Computed values

amorphous Si–Zr–O (30 at.% Si, 3.3 at.% Zr and 66.7 at.% O) was studied in r²SCAN+rVV10 (remark: a learned potential made the glass; the cells have voids; this method failed its lab check; its conductivities tend to be low), where its κAF(300 K) equals 0.872 W/(m·K) and its α(300 K) equals 0.515 mm²/s.
Within r²SCAN+rVV10, amorphous SiC₈.₃N₀.₇ (3.096 g/cm3) (remark: a learned potential made the glass; the glass is under strong stress; this method failed its lab check; its conductivities tend to be low) is found to have a κAF(300 K) of 1.72 W/(m·K) and an α(300 K) of 0.812 mm²/s.
amorphous Pb50Bi30Ba20 oxide was studied in r²SCAN+rVV10 (remark: a learned potential made the glass; this method failed its lab check; its conductivities tend to be low), where its κAF(300 K) equals 0.327 W/(m·K) and its α(300 K) equals 0.195 mm²/s.
amorphous SiB₇.₅N₁.₅ (2.677 g/cm3) was studied in r²SCAN+rVV10 (remark: a learned potential made the glass; this method failed its lab check; its conductivities tend to be low), where its κAF(300 K) equals 1.43 W/(m·K) and its α(300 K) equals 0.555 mm²/s.
amorphous As50Sb17Te33 was studied in r²SCAN+rVV10 (remark: a learned potential made the glass; this method failed its lab check; its conductivities tend to be low), where its κAF(300 K) equals 0.149 W/(m·K) and its α(300 K) equals 0.112 mm²/s.
Within r²SCAN+rVV10, amorphous Sn–Mg–Ga–O (27.2 at.% Sn, 6.5 at.% Mg, 2.2 at.% Ga and 64.2 at.% O) (remark: a learned potential made the glass; this method failed its lab check; its conductivities tend to be low) is found to have a κAF(300 K) of 0.831 W/(m·K) and an α(300 K) of 0.334 mm²/s.
amorphous GeSbTe (atomic ratio Ge:Sb:Te = 14:36:50) was studied in r²SCAN+rVV10 (remark: a learned potential made the glass; this method failed its lab check; its conductivities tend to be low), where its κAF(300 K) equals 0.154 W/(m·K) and its α(300 K) equals 0.129 mm²/s.
Within r²SCAN+rVV10, amorphous Zn43In33Sn24 oxide (remark: a learned potential made the glass; this method failed its lab check; its conductivities tend to be low) is found to have a κAF(300 K) of 0.781 W/(m·K) and an α(300 K) of 0.304 mm²/s.
Within r²SCAN+rVV10, amorphous AsTe (atomic ratio As:Te = 45:55) (remark: a learned potential made the glass; this method failed its lab check; its conductivities tend to be low) is found to have a κAF(300 K) of 0.142 W/(m·K) and an α(300 K) of 0.113 mm²/s.
amorphous SiC:H (42 at.% Si, 41 at.% C and 17 at.% H, 1.916 g/cm3) was studied in r²SCAN+rVV10 (remark: a learned potential made the glass; this method failed its lab check; its conductivities tend to be low), where its κAF(300 K) equals 0.763 W/(m·K) and its α(300 K) equals 0.493 mm²/s.
amorphous AsSe (atomic ratio As:Se = 42:58) was studied in r²SCAN+rVV10 (remark: a learned potential made the glass; this method failed its lab check; its conductivities tend to be low), where its κAF(300 K) equals 0.154 W/(m·K) and its α(300 K) equals 0.113 mm²/s.
amorphous In–Sn–O (20.2 at.% In, 16.5 at.% Sn and 63.3 at.% O) was studied in r²SCAN+rVV10 (remark: a learned potential made the glass; this method failed its lab check; its conductivities tend to be low), where its κAF(300 K) equals 0.791 W/(m·K) and its α(300 K) equals 0.323 mm²/s.
Within r²SCAN+rVV10, amorphous Al77La23 oxynitride with 24% N (remark: a learned potential made the glass; this method failed its lab check; its conductivities tend to be low) is found to have a κAF(300 K) of 0.989 W/(m·K) and an α(300 K) of 0.448 mm²/s.
Within r²SCAN+rVV10, amorphous Sn53Ga25In22 oxide (remark: a learned potential made the glass; this method failed its lab check; its conductivities tend to be low) is found to have a κAF(300 K) of 0.828 W/(m·K) and an α(300 K) of 0.333 mm²/s.
Within r²SCAN+rVV10, amorphous Ta–Ge–Si–Nb–O (9.6 at.% Ta, 9.3 at.% Ge, 7.4 at.% Si, 4.6 at.% Nb and 69 at.% O) (remark: a learned potential made the glass; the cells have voids; this method failed its lab check; its conductivities tend to be low) is found to have a κAF(300 K) of 0.616 W/(m·K) and an α(300 K) of 0.323 mm²/s.
amorphous SbTeSe (atomic ratio Sb:Te:Se = 10:21:69) was studied in r²SCAN+rVV10 (remark: a learned potential made the glass; this method failed its lab check; its conductivities tend to be low), where its κAF(300 K) equals 0.141 W/(m·K) and its α(300 K) equals 0.112 mm²/s.
amorphous Si60Mg40 oxynitride with 46% N was studied in r²SCAN+rVV10 (remark: a learned potential made the glass; this method failed its lab check; its conductivities tend to be low), where its κAF(300 K) equals 1.18 W/(m·K) and its α(300 K) equals 0.527 mm²/s.
Within r²SCAN+rVV10, amorphous Zr–Al–O (26.7 at.% Zr, 8 at.% Al and 65.3 at.% O) (remark: a learned potential made the glass; this method failed its lab check; its conductivities tend to be low) is found to have a κAF(300 K) of 1.06 W/(m·K) and an α(300 K) of 0.422 mm²/s.
amorphous SiC:H (61 at.% Si, 5 at.% C and 34 at.% H, 2.059 g/cm3) was studied in r²SCAN+rVV10 (remark: a learned potential made the glass; the alloy has partly unmixed; this method failed its lab check; its conductivities tend to be low), where its κAF(300 K) equals 0.562 W/(m·K) and its α(300 K) equals 0.314 mm²/s.
Within r²SCAN+rVV10, amorphous SbTeSe (atomic ratio Sb:Te:Se = 17:47:36) (remark: a learned potential made the glass; this method failed its lab check; its conductivities tend to be low) is found to have a κAF(300 K) of 0.151 W/(m·K) and an α(300 K) of 0.124 mm²/s.
amorphous C51Si31N18 at 2.903 g/cm³ was studied in r²SCAN+rVV10 (remark: a learned potential made the glass; this method failed its lab check; its conductivities tend to be low), where its κAF(300 K) equals 1.41 W/(m·K) and its α(300 K) equals 0.671 mm²/s.
Within r²SCAN+rVV10, amorphous GeSeS (atomic ratio Ge:Se:S = 43:40:17) (remark: a learned potential made the glass; this method failed its lab check; its conductivities tend to be low) is found to have a κAF(300 K) of 0.195 W/(m·K) and an α(300 K) of 0.135 mm²/s.
amorphous Si80Y14Mg6 oxynitride with 50% N was studied in r²SCAN+rVV10 (remark: a learned potential made the glass; this method failed its lab check; its conductivities tend to be low), where its κAF(300 K) equals 0.997 W/(m·K) and its α(300 K) equals 0.491 mm²/s.
Within r²SCAN+rVV10, amorphous Hf–Y–O–N (20.5 at.% Hf, 18.1 at.% Y, 47.9 at.% O and 13.5 at.% N) (remark: a learned potential made the glass; this method failed its lab check; its conductivities tend to be low) is found to have a κAF(300 K) of 0.817 W/(m·K) and an α(300 K) of 0.345 mm²/s.
amorphous Si80Ge12P8 oxide was studied in r²SCAN+rVV10 (remark: a learned potential made the glass; the cells have voids; this method failed its lab check; its conductivities tend to be low), where its κAF(300 K) equals 0.795 W/(m·K) and its α(300 K) equals 0.484 mm²/s.
amorphous Si–Ba–Ti–O (18.7 at.% Si, 12.4 at.% Ba, 6.4 at.% Ti and 62.5 at.% O) was studied in r²SCAN+rVV10 (remark: a learned potential made the glass; this method failed its lab check; its conductivities tend to be low), where its κAF(300 K) equals 0.567 W/(m·K) and its α(300 K) equals 0.303 mm²/s.
Within r²SCAN+rVV10, amorphous PSe (atomic ratio P:Se = 11:89) (remark: a learned potential made the glass; this method failed its lab check; its conductivities tend to be low) is found to have a κAF(300 K) of 0.136 W/(m·K) and an α(300 K) of 0.106 mm²/s.
Within r²SCAN+rVV10, amorphous Si–Ti–Sr–O (22.7 at.% Si, 8.6 at.% Ti, 3.1 at.% Sr and 65.6 at.% O) (remark: a learned potential made the glass; this method failed its lab check; its conductivities tend to be low) is found to have a κAF(300 K) of 0.844 W/(m·K) and an α(300 K) of 0.453 mm²/s.
amorphous Si–Y–O–N (35.6 at.% Si, 5.8 at.% Y, 16.4 at.% O and 42.2 at.% N) was studied in r²SCAN+rVV10 (remark: a learned potential made the glass; this method failed its lab check; its conductivities tend to be low), where its κAF(300 K) equals 1.09 W/(m·K) and its α(300 K) equals 0.530 mm²/s.
Within r²SCAN+rVV10, amorphous GeSbTe (atomic ratio Ge:Sb:Te = 29:7:64) (remark: a learned potential made the glass; this method failed its lab check; its conductivities tend to be low) is found to have a κAF(300 K) of 0.139 W/(m·K) and an α(300 K) of 0.117 mm²/s.
Within r²SCAN+rVV10, amorphous Ti–Bi–Si–O (28.7 at.% Ti, 2.7 at.% Bi, 2.4 at.% Si and 66.2 at.% O) (remark: a learned potential made the glass; this method failed its lab check; its conductivities tend to be low) is found to have a κAF(300 K) of 1.06 W/(m·K) and an α(300 K) of 0.423 mm²/s.
amorphous Hf–Zn–O (25.9 at.% Hf, 11.1 at.% Zn and 63 at.% O) was studied in r²SCAN+rVV10 (remark: a learned potential made the glass; this method failed its lab check; its conductivities tend to be low), where its κAF(300 K) equals 0.838 W/(m·K) and its α(300 K) equals 0.319 mm²/s.